Simulation summary

Q: What does hybrid DFT (HSE06) give for Be₈Se₃S₅ (space group No. 81)?
A: The calculated VBM–CBM gap is 3.69 eV.

Q: What does DFT (r2SCAN) give for lithium aluminum fluoride (LiAlF₄) (space group No. 14)?
A: The calculated density is 3.15 g/cm³ and the cohesive energy is 5.09 eV per atom.

Q: What does r²SCAN+rVV10, with faces that a learned potential relaxed and DFT didn't give for luzonite Ga₃AlAs₄?
A: The energy of formation of a 5 nm nanocrystal based on surface slabs optimised with an ML potential instead of DFT is -0.309 eV per atom.

Q: What does DFT (r2SCAN) give for B20 CoSi (space group P213)?
A: The average volume per atom is 10.5 Å3/atom.

Task: estimate the hybrid DFT (HSE06) result for BaAcMgFeO₅ (space group No. 99).
Answer: net spin moment 0.00 Bohr magnetons per atom

Task: estimate the DFT (r2SCAN) result for Y2IrO6 (space group P21/c).
Answer: calculated min. direct gap 0.68 eV

Q: What does the study of adsorption in HSE06+D4 (starting from r²SCAN's structures) give for the (0001) facet of titanium nickel indium boride (Ti₈NiIn₃B₁₂) (space group No. 147)?
A: The ΔE_H* (HSE06+D4) is -0.84 eV, the E_ads of CO (HSE06+D4) is -1.59 eV and the E_ads(H) − E_ads(CO) (HSE06+D4) is 0.75 eV.

Q: What does DFT (r2SCAN) give for SrPdSnSe2S2 (space group P4/nbm)?
A: The calculated density is 4.75 g/cm³, the energy above the lowest-energy combination of other phases is 26 meV atom⁻¹ and the cohesive energy is 3.87 eV per atom.

Q: What does DFT (r2SCAN) give for PbTcO3 (space group R-3c)?
A: The E_form is -1.50 eV per atom.

Task: estimate the DD-r²SCANH with spin-orbit coupling result for zinc indium oxide (Zn₈In₂O₁₁) (space group No. 71).
Answer: energy by which the lowest direct gap exceeds the band gap with the DD-r2SCANH functional 0.09 eV

Q: What does DFT (r2SCAN) give for the Sr-Ni-Pd-Zn compound Sr₅NiPd₃Zn (space group No. 36)?
A: The calculated density is 5.27 g/cm³, the energy above the lowest-energy combination of other phases is 46 meV atom⁻¹, the cohesive energy is 3.15 eV per atom and the density of states at the Fermi energy is 0.42 per eV per atom.

Q: What does hybrid DFT (HSE06) give for BaGe4O9 (space group P321)?
A: The calculated VBM–CBM gap is 5.20 eV.

Task: estimate the DFT (r2SCAN) result for titanium germanide (Ti₅Ge₄) (space group No. 92).
Answer: average volume per atom 16.0 Å3/atom

Task: estimate the r²SCAN+rVV10 result for BiRuO₃(SeO₄) (space group No. 147).
Answer: shear modulus of elasticity 24 GPa and Young's modulus of elasticity 63 GPa

Task: estimate the DFT-PBEsol result for TaVBC (space group No. 63).
Answer: shear modulus of elasticity 203 GPa and Young's modulus of elasticity 500 GPa

Task: estimate the DFT (r2SCAN) result for Cr₂Te₄O₁₁(10-2) (space group No. 4).
Answer: surface formation energy 0.74 J m⁻²